{"compound": "N_O defect in amorphous InGaZnO₄", "system": "at an O site originally bonded to Ga at 1.85 Å, Zn at 2.05 Å, In at 2.16 Å, In at 2.55 Å", "method": "DD-PBE0", "remark": "a learned potential made the glass; not checked against measurements, and a related check on crystals missed; one site in one model", "O-vacancy filling reaction energy vs. ½N₂ (q_empty = 0, q_filled = -1, E_F at CBM, favorable below zero) [eV]": -0.43, "O-vacancy filling reaction energy vs. ½N₂ (q_empty = +2, q_filled = -1, E_F at CBM, favorable below zero) [eV]": -1.22}